Formula	Space group	System	Theory	Remark	Result
orthorhombic titanium disilicide	#70	unsupported 1.7-nm-thick nanosheet with (001) faces, made, short axis a, long axis c, 8 layers of atoms, ordered H adsorption on the top surface only, areal density 5.1 at./nm², temperature 300 K, transport direction [1-10]	RPBE on rescaled r2SCAN geometries	not checked against measurements	Sharvin conductance per width G_Sh/W at a Fermi-level offset of -0.2 eV 9.81 G₀/nm; Sharvin conductance per width G_Sh/W at a Fermi-level offset of -0.1 eV 9.01 G₀/nm; Sharvin conductance per width G_Sh/W at a Fermi-level offset of +0.1 eV 10.6 G₀/nm; Sharvin conductance per width G_Sh/W at a Fermi-level offset of +0.2 eV 11.0 G₀/nm
a-TiO2 slab with 4.1 surface OH per nm²	-	reaction O-H* + Mo(NMe2)4 → O-Mo(NMe2)3* + HNMe2 (Mo(NMe2)4 = tetrakis(dimethylamido)molybdenum), surface cell area 1.46 nm²	r2SCAN+rVV10	one patch of a glass that a learned potential made	Bader charge of the reacting O atom at the transition state -1.20 e; Bader charge of the reacting H atom at the transition state 0.59 e; Bader charge of the reacting Mo atom at the transition state 2.01 e; Bader charge of the reacting N atom at the transition state -1.18 e
Pca2₁ HfO2 with 6.25% Si on the cation sites	-	uniform cation-plane-crossing switching path through Pbcm (oxygen crosses), (001) film, ε_biax = -1%, one quasirandom Hf30Si2O64 cell	r2SCAN+rVV10	-	transition-state cell volume normalised by the number of cation sites 31.94 Å³; theoretical band gap (at the transition state) 4.72 eV
amorphous SiO2 surface with OH at an areal density of 4.1 nm⁻²	-	O atom (in C7H8OSi; bonded to C and Si; accepting an H bond from O) of the adsorbed product of the step O-H* + O-SiPh(OMe)2* → (O)2SiPh(OMe)* + MeOH (earlier: SiPh(OMe)3 binds at O-H and loses OMe as MeOH), 0.69 nm⁻² coverage	r2SCAN+rVV10	one small patch, and a learned potential made the glass; the surface is metastable, as it has a lower form; the product may have lower forms	length of the O–C bond 1.44 Å; length of the O–Si bond 1.63 Å; H···acceptor distance of the hydrogen bond accepted from O 1.99 Å; z coordinate relative to the highest non-hydrogen atom of the slab without adsorbate 0.7 Å
cyclo[C(C(CH2)2)CCHC(CH3)CHCH](ads) on Ru(10-15)	-	-	rev-vdW-DF2	this method missed its lab check	energy of formation from CH4(g) and H2(g) 6.71 eV
substitutional I on the Si site 0.6 Å below the Ni-terminated δ-Ni2Si(100) surface	-	lattice constants ordered b < a < c, iodine displaced from the site upon relaxation	rev-vdW-DF2	-	height h of I above the top atoms of the bare surface 1.01 Å; off-site relaxation distance of iodine 1.62 Å; distance between I and the closest Ni atom 2.52 Å; I Bader charge -0.15 e; maximum atomic displacement d_max in the host 0.17 Å
Mo(110), with half a layer of O in threefold hollows (2×1)	-	surface Mo atom (bonded to 2 O and 10 Mo, and to Cl of the adsorbate; 1.1 Å below the adsorbate-free surface's top heavy atom; one of 2 alike) beside reacted TaCl5 (split into Cl4Ta (on Mo and O) and Cl (on Mo)), coverage 0.89 per nm²	r2SCAN on r2SCAN+rVV10 geometries	other products may be lower	ground-state QTAIM charge of Mo 0.67 e; Q_Bader of Mo (final state, incl. core-hole charge) 0.21 e; initial-state Mo 3d5/2 CLS range over like atoms (max − min) 0.18 eV
a-In–Ga–Zn–O with cation ratio In:Ga:Zn = 5:1:6	-	O atom (neighbours Ga at 1.85 Å (which has 4 O), Zn at 2.03 Å (4 O), In at 2.12 Å (5 O); 3.22 Å from the defect) at an O vacancy (charge 0; the missing O was bonded to 3 In; nearest metals In at 1.3 Å, In at 2.2 Å, In at 3.0 Å, Zn at 3.3 Å and In at 3.3 Å)	HSE06 on r2SCAN geometries	such values missed their lab check; a learned potential made the glass; includes a lasting rearrangement of the glass	¹⁷O QCC (C_Q) 5.81 MHz; asymmetry parameter of the nuclear quadrupole interaction 0.13
a 5-layer stack of WS2 in AbA CaC BcB CaC AbA stacking	-	sites lettered from the bottom, anions in capitals	rev-vdW-DF2 with spin-orbit coupling	not checked against measurements	vacuum-aligned CBM at fractional position 0.53 along Γ→K (top-side vacuum reference) -4.474 eV; proportion of the conduction-band-edge state localised in layer 1 from the bottom 5 %; proportion of the conduction-band-edge state localised in layer 2 from the bottom 22 %; proportion of the conduction-band-edge state localised in layer 3 from the bottom 44 %; proportion of the conduction-band-edge state localised in layer 4 from the bottom 22 %; proportion of the conduction-band-edge state localised in layer 5 from the bottom 5 %
ScF3(100), fivefold site	-	reaction Sc(acac)* + 2 F* → Sc vacancy + ScF2(acac)(g) at a top Sc atom (originally bonded to 5 F), 1.62 nm² supercell	HSE06-D3(BJ)//r2SCAN+rVV10	not checked against measurements; the vacancy's form may be peculiar to r2SCAN+rVV10	energy to desorb the etch product 5.83 eV
β-Si3N4(0001) with 6.0 OH and 6.0 NH per nm², carrying the product of O-H* + MoO2(acac)2 → O-MoO2(acac)* + Hacac	-	reaction MoO2(acac)* + H2 → MoHO2* + Hacac, 1.50 nm² cell	optB88-vdW//r2SCAN+rVV10	not checked against measurements; the slab has a lower form	surface reaction barrier starting from the adsorbed state 1.27 eV; transition-state energy relative to the separated reactants 1.22 eV; ΔE_r for forming the adsorbed products from the non-interacting reactants 0.92 eV; reaction energy to the fully separated products, referenced to the separated reactants 1.91 eV; byproduct desorption energy, E_des 0.98 eV
amorphous InGaZnO4 (cooled at 270 K/ps)	-	Ga atom (neighbours O at 1.85, 1.87, 1.96 and 2.06 Å; H at 1.67 Å; nearest metal Zn at 2.82 Å; 1.67 Å from the defect) at interstitial H (charge -1; as H on metal; nearest metals Ga at 1.7 Å, Ga at 1.8 Å, Ga at 2.5 Å, In at 2.8 Å and Ga at 3.2 Å)	HSE06 ΔSCF on r2SCAN geometries	not checked against measurements; a learned potential made the glass; usually not the lowest form at this charge; includes a lasting rearrangement of the glass; without the cell's charged background, about 0.2 eV higher per unit of positive charge	Ga 2p BE shift vs. mean Ga BE of the defect-free film -0.64 eV
A15 Nb3Os	#223	cell and coordinates from the r²SCAN meta-GGA	LAK	-	ρ₀λ product (constant mean free path approximation) 10.9 ×10⁻¹⁶ Ω m²
pristine m-HfO2(001)	-	ordered monolayer of the thiol C10H5F17S (R-SH → RS* + H*, R = 1H,1H,2H,2H-perfluorodecyl, H* on a surface anion), surface density 2.53 molecules per nm², 2 in each cell	rev-vdW-DF2	this kind of calculation missed its lab check; such tilts were far too large	average chain tilt angle with respect to the surface normal 47.5 deg
individual Ni atom on substrate-free graphene with an isolated C monovacancy	-	-	RPBE on r2SCAN+rVV10 geometries	the same calculation in r2SCAN+rVV10 missed its lab check	adsorption energy at the most stable site, relative to the isolated atom (positive = bound) 5.87 eV; transition-state energy for penetration relative to the free atom -3.85 eV; energy change from an adatom on the pristine sheet to the most stable site -5.11 eV; energy of the penetration transition state referenced to the adatom on the pristine sheet -3.10 eV
a-In–Ga–Zn–O with cation ratio In:Ga:Zn = 1:3:6	-	Zn atom (bonded to 4 O; 3.43 Å from the defect) at an O vacancy holding two H (charge +2; as one H on metal and a hydroxyl; the missing O was bonded to 1 Ga and 3 Zn; nearest metals Ga at 1.7 Å, Zn at 2.0 Å, Zn at 2.1 Å, Zn at 2.4 Å and Ga at 3.3 Å)	LAK on r2SCAN geometries	such values missed their lab check; a learned potential made the glass; includes a lasting rearrangement of the glass	⁶⁷Zn quadrupole coupling constant (C_Q) 18.8 MHz
Se-substitutional S in freestanding ML 1T-SnSe2	-	-	r2SCAN+rVV10	a lower bound, as the guest's own compounds aren't counted; not checked against measurements	E^f[D^0] at the Sn-rich limit, with α-S as the S reservoir -0.67 eV; E^f[D^0] at the Se-rich limit, with α-S as the S reservoir -0.11 eV
gaseous Nb(OEt)5	-	name: pentaethoxoniobium	ωB97M-V without VV10//ωB97X-D3(BJ)	not checked against measurements	average static electronic dipole polarizability 29.2 Å³
amorphous sp²-bonded BN	-	reaction B-N + HF → B-F + H-N of one molecule with one B-N bond, at one 1.46 Å bond picked as typical, with the attacked B bonded to 3 N, and the leaving N to 3 B at angles of 121° and 129° to the bond	PBE0-D3(BJ) on r2SCAN+rVV10 geometries	the glass is a bond-switching model	theoretical supercell bandgap at the Γ point prior to insertion of the molecule 4.21 eV; theoretical reactant-state energy gap of the cell at the Gamma point (molecule alongside) 4.22 eV; theoretical E_g(Γ) at the transition state 4.19 eV; theoretical Γ-point band gap of the product supercell 4.21 eV
aqueous oxidation of the Si-Si bond of SiH(SiH3)2-SiH3 (a cluster model of silicon) by H2O2 with F⁻	-	3 additional explicit water molecules, 1 M preassociated etchant, stepwise oxidation	r2SCAN-D4/SMD//B3LYP-D4	this method missed its lab check	ΔG‡ at 25 °C (maximum rise in G from the reactants or any prior minimum) 65.1 kJ mol⁻¹; log10 of the Eyring rate constant per bond (s⁻¹) at 25 °C and 1 M preassociated etchant 1.4
Hf-substitutional Cr in freestanding ML 1T-HfSe2	-	-	r2SCAN+rVV10	a shallow level, mostly set by the cell's size; depends on the cell's size; such values missed their lab check	acceptor ionization energy (0/1-) 0.18 eV; E_c − ε(0/1-) 0.77 eV; ε(0/-1) vs. vacuum -5.71 eV
silicon–hydrogen bond cleavage in Si(OH)F2-H by HF under aqueous conditions	-	explicit solvation by 3 further H2O, 1 mol dm⁻³ etchant, by an associative mechanism	r2SCAN-D4/SMD//B3LYP-D4	this method missed its lab check	Gibbs free energy of the reactant complex relative to the separated reactants at 25 °C 15.7 kJ mol⁻¹; ΔG at 25 °C from the separated reactants to the first transition state (Si–F bond formation with hydrogen transfer) 24.8 kJ mol⁻¹; Gibbs energy of the addition intermediate at 25 °C measured from the isolated reactants 7.8 kJ mol⁻¹; ΔG‡ of TS2 measured from the separated reactants at 25 °C (Si–H scission and 2 H transfers) 42.4 kJ mol⁻¹; relative Gibbs energy of the post-reaction complex (25 °C, separated reactants as zero) -77.3 kJ mol⁻¹
polycrystalline fluorite NiSi2 interconnect line with a 1 nm nonconducting liner	-	trench twice as deep as wide, 295 K, diffuse walls, grain length a third of the conductor's width	r2SCAN + a Boltzmann-Landauer line model	not checked against measurements; some of the line model's inputs missed their lab checks; the grain boundaries' resistance may not be converged	resistance per unit length for a 12 nm wide trench 6070 Ω/μm
Rh thermal ALD on Rh(211) with Rh(acac)(CO)2 as the precursor and B2H6 as the co-reactant	-	doses: 10 Pa for 2 s then 100 Pa for 10 s, with 5 s purges, acac: acetylacetonate	a mean-field microkinetic model on optB88-vdW//rev-vdW-DF2 (worse than guessing on published processes)	this model missed its lab check; every site acts as a step edge in the model; the precursor already loosens a ligand as it lands; the model has no sink for the precursor's carbon, so any that stays limits growth; saturation is unsure, as dense layers rebuild the surface; no growth of Rh, with solid B13C2 favoured; that may be false, as this functional puts deposition too far uphill	net growth per cycle of rhodium at a deposition temperature of 100 °C 0.00 atoms/nm²
polar orthorhombic zirconium(IV) oxide	-	Na interstitial, chemical potentials referenced to the elemental phases	rev-vdW-DF2 with HSE06 band edges	a lower state may be missing; not checked against measurements	E_form (E_F at midgap) 2.03 eV; equilibrium charge state for a mid-gap Fermi level 1 e
electron-impact dissociative attachment of IrOCl3 gas forming IrOCl2 and Cl⁻	-	-	r2SCAN-D4//ωB97X-D3(BJ)	not checked against measurements	0 K thermochemical threshold energy -1.32 eV
the second intermediate in the aqueous cleavage of the Si-C bond of SiF3-CH2SiH3 (a cluster model of SiC or SiCO) by water	-	3 further explicit waters, in pure water, associative path; at this point: adduct	B3LYP-D4/C-PCM	-	Si–C_LG distance (LG: leaving group) 1.866 Å; length of the new Si-O bond 1.701 Å; angle subtended at the central atom by the added group and the leaving group 123 deg
Ir	Fm-3m	free-standing 0.77 nm thick (100) film, 4 atomic layers, with 6.7 F atoms/nm² adsorbed in an ordered layer on the top face, 300 K, current along [011], by projection on atomic spheres	r2SCAN	-	proportion of the total ballistic conductance G_bal in the fluorine adlayer 1.2 %; proportion of the total ballistic conductance G_bal in atomic plane 1, counting from the top 26.9 %; proportion of the total ballistic conductance G_bal in atomic plane 2, counting from the top 19.8 %; proportion of the total ballistic conductance G_bal in atomic plane 3, counting from the top 21.2 %; proportion of the total ballistic conductance G_bal in atomic plane 4, counting from the top 30.9 %
Zr in place of one Al atom 4.7 Å below the Al-terminated θ-CuAl2(001) surface	-	-	r2SCAN+rVV10 on rescaled rev-vdW-DF2 geometries	the same calculation in rev-vdW-DF2 missed its lab check on pure metals	E_f(Zr_Al) with respect to solid Zr and Al -0.63 eV
gaseous ZnH(NHtBu)	-	name: (tert-butylamido)hydridozinc	binary-encounter-Bethe (BEB) theory on Hartree-Fock orbitals with an ωB97M-V threshold	not checked against measurements	peak electron-impact total ionization cross section (TICS) 16.1 Å²; E(σ_max) for electron-impact ionization 78 eV
cubic red copper oxide	#224	substitutional B impurity at the Cu site	HSE06	a further charge may be stable; a charge may not be stable	maximum stable charge state 2 e
an isolated pair of neutral Ag and La atoms	-	lowest electronic state found	scalar-relativistic r2SCAN	-	HOMO energy at 2.4 Å -3.04 eV